{"formula": "GeSi7", "sg": "No. 215", "xc": "HSE06", "calculated minimum vertical gap between the valence and conduction bands [eV]": 0.96, "calculated band gap with SOC [eV]": 0.93, "density [g/cm3]": 2.73, "formation energy ΔEcp relative to the most competing phases [meV atom⁻¹]": 6}
{"formula": "Ba2SiTe4", "sg": "P21", "xc": "HSE06", "calculated minimum vertical gap between the valence and conduction bands [eV]": 2.01, "calculated band gap with SOC [eV]": 1.75}
{"formula": "Li2EuSiSe4", "sg": "No. 121", "xc": "Boltzmann equation in r2SCAN", "relative coherence contribution to the lattice thermal conductivity at room temperature (r2SCAN) [%]": 4.86, "mean phonon Γ/ω (r2SCAN, 300 K) [%]": 2.3}
{"formula": "austinite (calcium zinc arsenate hydroxide)", "xc": "HSE06", "largest principal value of the lattice thermal conductivity tensor at room temperature (HSE06, phonon BTE) [W/m-K]": 1.49}
{"formula": "copper gold selenide CuAuSe3", "sg": "No. 15", "xc": "r2SCAN, with independent particles", "imaginary part of the film's refractive index at 365 nm": 1.27, "thin-film refractive index (n) at λ = 365 nm": 2.55}
{"formula": "MnGa2O4 (manganese gallium oxide)", "sg": "No. 74", "xc": "r2SCAN+U", "density [g/cm3]": 5.74, "formation energy ΔEcp relative to the most competing phases [meV atom⁻¹]": 66}
{"formula": "Ca3BN3", "sg": "No. 123", "xc": "r²SCAN", "lattice thermal conductivity κa at room temperature from r2SCAN BTE calculations [W/m-K]": 13.20, "lattice contribution to the thermal conductivity along b at room temperature (Boltzmann transport, r2SCAN meta-GGA) [W/m-K]": 13.20, "c-axis lattice thermal conductivity at room temperature from the Boltzmann transport equation with r2SCAN [W/m-K]": 4.99, "MFP below which phonons contribute 50% of κ_lat at room temperature (r²SCAN, BTE) [nm]": 18.9, "isotopically pure average lattice thermal conductivity at room temperature (r2SCAN, BTE) [W/m-K]": 10.71, "four-phonon scattering fraction for heat-carrying modes at room temperature from the Boltzmann transport equation with r2SCAN [%]": 16.8}
{"formula": "Bi2WO6", "sg": "Aea2", "xc": "r²SCAN", "density [g/cm3]": 9.23, "formation energy ΔEcp relative to the most competing phases [meV atom⁻¹]": -44, "E_coh [eV atom⁻¹]": 5.13, "experiment": "Bi2WO6 (Pca21): density = 9.5 g/cm³"}
{"formula": "CaGdO2", "sg": "R-3m", "xc": "r²SCAN", "maximum on-site magnetic moment [μ_B]": 6.95, "Js [T]": 0.00, "magnitude of the spin polarization at the Fermi level [%]": 0.00, "FM stabilisation energy against the most favourable competing order [meV per magnetic atom]": -30}
{"formula": "cesium barium cobalt fluoride CsBaCoF6", "sg": "No. 216", "xc": "r2SCAN+U", "density [g/cm3]": 5.04, "formation energy ΔEcp relative to the most competing phases [meV atom⁻¹]": 36}
{"formula": "PTeS3", "sg": "No. 11", "xc": "r2SCAN+rVV10", "formation energy from the elements [eV atom⁻¹]": 0.1}
{"formula": "Ag2ZnSiTeS3", "sg": "Cm", "xc": "Boltzmann equation in r2SCAN", "relative coherence contribution to the lattice thermal conductivity at room temperature (r2SCAN) [%]": 13.34, "ratio of maximum to minimum directional lattice thermal conductivity at room temperature from the Boltzmann transport equation with the r2SCAN functional": 1.53, "minimum over directions of the lattice thermal conductivity κl at room temperature from r2SCAN Boltzmann transport [W/m-K]": 0.72, "mean phonon Γ/ω (r2SCAN, 300 K) [%]": 4.8, "average lattice thermal conductivity at room temperature from the Boltzmann transport equation with r2SCAN [W/m-K]": 0.91}
{"formula": "CaPd6Sn4 intermetallic", "sg": "No. 187", "xc": "r2SCAN+rVV10", "density [g/cm3]": 9.18, "formation energy ΔEcp relative to the most competing phases [meV atom⁻¹]": 10, "E_coh [eV atom⁻¹]": 4.52, "density of states at the Fermi level [per eV per atom]": 0.30}
{"formula": "ferropseudobrookite (ferrous dititanate)", "xc": "r²SCAN", "formation energy from the elements [eV atom⁻¹]": -2.9}
{"formula": "Sc4BS3(01-18) surface", "sg": "No. 166", "xc": "r²SCAN", "specific surface energy [J m⁻²]": 0.8}
{"formula": "Zn5Se4S", "sg": "I-4", "case": "temperature: 300, grain: 20, mass of: S, mass: 79.0", "xc": "Boltzmann equation in r2SCAN, with S's mass set to 79", "coherence fraction κC/(κP + κC) at room temperature from r2SCAN BTE calculations with one element's mass modified [%]": 1.14, "four-phonon contribution to the total scattering rate of heat-carrying phonons at room temperature with one element's mass modified (BTE, r2SCAN) [%]": 14.9, "phonon mean free path at 50% cumulative lattice thermal conductivity at room temperature (BTE, r2SCAN, one element's mass changed) [nm]": 167.0, "a-axis lattice thermal conductivity κ_lat at room temperature with mass substitution on one element (r2SCAN, phonon BTE) [W/m-K]": 19.15, "b-direction κph at room temperature from the Peierls–Boltzmann equation at the r²SCAN level, with one element assigned a different atomic mass [W/m-K]": 19.15, "phonon thermal conductivity in the c direction at room temperature from the BTE with r2SCAN force constants and one element assigned a different mass [W/m-K]": 17.81}
{"formula": "Mn6AlSi", "sg": "P4/mmm", "xc": "r2SCAN, with independent particles", "imaginary part of the film's refractive index at 365 nm": 2.78, "thin-film refractive index (n) at λ = 365 nm": 2.68}
{"formula": "FeNbO4 (iron orthoniobate)", "sg": "No. 12", "xc": "r²SCAN", "formation energy from the elements [eV atom⁻¹]": -2.4}
{"formula": "Ag2BeSiS4", "sg": "I-4", "case": "(101) surface", "xc": "r²SCAN", "specific surface energy [J m⁻²]": 0.5}
{"formula": "double perovskite Ba2MnMoO6", "sg": "No. 225", "xc": "harmonic phonons in HSE06 (as a correction to r2SCAN's, with PBEsol+U's Born charges)", "one-dimensional root-mean-square displacement of oxygen at 298 K (HSE06) [Å]": 0.095, "phonon band centre ωav of O at the HSE06 level [cm⁻¹]": 377}
{"formula": "ilmenite-type magnesium metatitanate", "xc": "HSE06", "calculated E_gap [eV]": 5.3, "experiment": "band gap = 3.7 eV (geikielite)"}
{"formula": "SrZr4Te8", "sg": "C2/m", "xc": "GGA-PBEsol", "mean atomic volume [A^3/atom]": 33}
{"formula": "CaGe", "sg": "Cmcm", "case": "gap: HSE06, wavelength: 300, period: 100, width: 30, height: 150", "xc": "r2SCAN, with independent particles", "thin-film refractive index (n) at λ = 300 nm": 2.11, "imaginary part of the film's refractive index at 300 nm": 2.35}
{"formula": "TaFeB3", "sg": "Cmcm", "case": "double counting: fixed, kelvin: 600, wavelength: 555", "xc": "r2SCAN+DMFT at 600 K with a fixed double counting", "calculated paramagnetic-state gap in the dynamical mean-field theory calculation of optical properties [eV]": 0.0, "reflectance at a wavelength of 555 nm from dynamical mean-field theory [%]": 54, "DMFT-calculated linear absorption coefficient for 555 nm light [per μm]": 72.8, "DMFT optical spectral weight below 0.5 eV relative to band theory [%]": 95, "DMFT solar absorptance of a flat metal surface [%]": 42, "T_vis of a 10 nm metal film from DMFT [%]": 20}